DFT results

1. HgSe (space group Pmmn), (100) surface, 8.7 Å film: DFT-r2SCAN (remark: doubtful: it includes the strain energy of another functional's geometry) surface formation energy 0.17 J/m^2
2. Pd2F5 (space group P-1): mBEEF D(E) averaged from about 0.4 eV below to about 0.4 eV above EF 0.410 states/eV per atom
3. ordered Sn0.3125Ge0.6875 (space group Cm), Sn-site P (site 1 of 5), site fraction 1/15: DFT-PBEsol D(E) averaged from about 0.4 eV below to about 0.4 eV above EF 0.149 states/eV per atom
4. V4Mo3 (space group R-3m), (0001) surface, 6.2 Å film: r2SCAN+SOC surface formation energy 3.33 J/m^2
5. (100)-oriented Au4Pd3Y surface (space group Immm), slab thickness = 5.9 Å: DFT-PBEsol calculated band gap 0.00 eV
6. AgCo3Nb2 (space group Ama2): PET-OMat-S (machine-learned potential) E_form 0.13 eV/atom
7. Ga6P5Sb (space group P3m1), Sn substituting for Ga (site 2 of 6), 1 in 24: DFT-PBEsol (remark: doubtful) net μ_spin per cell 0.489 μB, largest local magnetic moment (spin contribution) 0.033 μB
8. PdNiNb4S8 (space group P-1): DFT-HSE06 calculated band gap 0.00 eV
9. ThGe (space group Fm-3m): DFT-r2SCAN D(E) averaged from about 0.4 eV below to about 0.4 eV above EF 0.315 states/eV per atom
10. Pt8Nb (space group I4/mmm): SevenNet-l3i5 (machine-learned potential) lowest optical phonon frequency at Γ (imaginary shown as negative) 81.72 cm^-1
11. Pt6Y2P (space group R-3m): DFT-r2SCAN calculated band gap 0.00 eV
12. InNi4Zr (space group F-43m), In-site Cd, site fraction 1/4: mBEEF (remark: doubtful: it includes the strain energy of another functional's geometry) energy of substitution 0.32 eV
13. (10-11)-oriented NiTaSi surface (space group R-3m), slab thickness = 9.9 Å: DFT-HSE06 (remark: doubtful: it includes the strain energy of another functional's geometry) surface formation energy 2.37 J/m^2
14. Al3Ag3Cu (space group R3): DFT-r2SCAN compression modulus 108 GPa
15. ordered HfS1.4Se0.6, S-site Br (site 6 of 7) in a sheet, site fraction 1/14: MS-PBEl calculated largest eigenvalue gap in the neighborhood of the Fermi level 1.161 eV, calculated HOMO-LUMO energy gap ΔEHL 0.000 eV
16. (11-20)-oriented Au3BaSi surface (space group R3m), slab thickness = 10.1 Å: DFT (LDA) (remark: doubtful: the cells may differ in a second way, such as a distortion that only some of them made, so their differences needn't come from the stated change) D(E) averaged from about 0.2 eV below to about 0.2 eV above EF 0.510 states/eV per atom
17. Ag5IrSc6 (space group Immm), neutral Ag vacancy (site 2 of 3), periodic cell with 24 atoms: DFT-HSE06 D(E) averaged from about 0.4 eV below to about 0.4 eV above EF 0.583 states/eV per atom
18. ZrHfO2Se2 (space group Pmm2), neutral H interstitial, periodic cell with 24 atoms: rev-vdW-DF2 calculated largest eigenvalue gap in the neighborhood of the Fermi level 0.827 eV, calculated HOMO-LUMO energy gap ΔEHL 0.000 eV
19. Ni2PdSe2 (space group C2/m), Ni-site Pt, site fraction 1/16: DFT-PBEsol D(E) averaged from about 0.4 eV below to about 0.4 eV above EF 0.747 states/eV per atom
20. AlBAs2 (space group R3m), neutral As on the Al site (site 2 of 2), periodic cell with 72 atoms: AM05 calculated largest eigenvalue gap in the neighborhood of the Fermi level 0.425 eV, calculated HOMO-LUMO energy gap ΔEHL 0.425 eV
21. Ga2Al2PAs3 (space group Cm), neutral Al vacancy (next to 2 As and 2 P), 32-atom cell: r2SCAN+D3(BJ)-ATM (remark: doubtful: a missing or small moment may come from starting with too little spin, or none) calculated largest eigenvalue gap in the neighborhood of the Fermi level 1.418 eV
22. PtVSnS6 (space group Cm): rev-vdW-DF2 (remark: doubtful: the cell and its end members may not have kept one structure) formation energy referenced to the C2/m phases of SnPt2S6 and SnV2S6 44.38 meV/atom
23. ordered Ga0.6Al0.4P (space group C2), P-site Sb (site 3 of 3), site fraction 1/15: DFT-r2SCAN calculated largest eigenvalue gap in the neighborhood of the Fermi level 1.794 eV, calculated HOMO-LUMO energy gap ΔEHL 1.794 eV
24. In2SnS (space group I-42d), As substituting for Sn, 1 in 8: PET-OMAD-S+D3(BJ) (machine-learned potential) energy of substitution -0.31 eV
25. Y2FeZnC (space group P4/mmm), neutral C vacancy, 30-atom cell, from the pure elements: r2SCAN+rVV10 (remark: doubtful: the cells may be in different spin or electronic states, so their differences needn't come from the stated change) E_f 0.44 eV
26. Rh2RuScB (space group P4/mmm), neutral H interstitial, periodic cell with 30 atoms: r2SCAN+rVV10 D(E) averaged from about 0.4 eV below to about 0.4 eV above EF 0.495 states/eV per atom
27. Cu4Ag2AsPS8 (space group Pm): MS-PBEl harmonic average of the effective mass of holes over crystal directions 0.827 m_0
28. (010)-oriented Bi2In2Ba2P surface (space group C2/m), slab thickness = 6.5 Å: DFT-HSE06 (remark: doubtful: it includes the strain energy of another functional's geometry) surface formation energy 0.55 J/m^2
29. fergusonite TaLuO4 (space group C2/c), Ta-site Pt, site fraction 1/4: AM05 net μ_spin per cell 1 μB, largest local magnetic moment (spin contribution) 0.358 μB
30. CdCN2 (space group R-3m), Cd-site Ge, site fraction 1/16: DFT-PBEsol calculated largest eigenvalue gap in the neighborhood of the Fermi level 2.039 eV, calculated HOMO-LUMO energy gap ΔEHL 2.039 eV
31. RuMo7N8 (space group P3m1): OFR2 D(E) averaged from about 0.4 eV below to about 0.4 eV above EF 0.374 states/eV per atom
32. (001)-oriented HgK2Te2 surface (space group C2/m), slab thickness = 8.4 Å: HISS (remark: doubtful: it includes the strain energy of another functional's geometry) surface formation energy 0.06 J/m^2